Simulation summary

With r²SCAN, we obtain for Co_i in amorphous Hf2Si2O5N2 (q = +2, mean over supercells) (remark: a learned potential made the glass) a Bader charge of Co at the start of migration of 1.30 e, a net spin moment at the start of migration of 3 μB, a d_min(Co–X), X = any atom, migration initial state of 1.99 Å and a deformation energy of the glass, initial site of the hop of 2.38 eV. Calculations on Co_i in amorphous Al2SiO5 (q = 0, mean over supercells) with r²SCAN (remark: a learned potential made the glass; an electronic state is unsure) yield a Bader charge of Co at the highest-energy point of the migration path of 0.26 e, a N↑ − N↓ at the saddle point of migration of 2 μB, a d_min(Co–X), X = any atom, migration saddle point of 2.00 Å and an E_strain(TS) of the amorphous host, migration of 1.35 eV. Calculations on Co_i in amorphous AlN (in the +1 charge state, mean over the most stable site of each cell) with r²SCAN (remark: a learned potential made the glass) yield a QTAIM charge of Co of 0.35 e and a total spin moment of the cell of 2 μB. Calculations on cleavage through a sheet of Co on Ru sites in the (0001) plane of Ru (P63/mmc) (15.79 Co per nm² or 1 per primitive cell of the plane, neutral cell, cut between atomic planes 2.13 Å apart, with Co on the relaxed surface after cleaving) with r²SCAN yield a q_Bader(Co) of 0.08 e, a shortest cobalt-ruthenium distance of 2.522 Å, a signed perpendicular distance Δz of Co above the outermost atom of the host of 1.98 Å and a μ(Co) of 2.03 μB.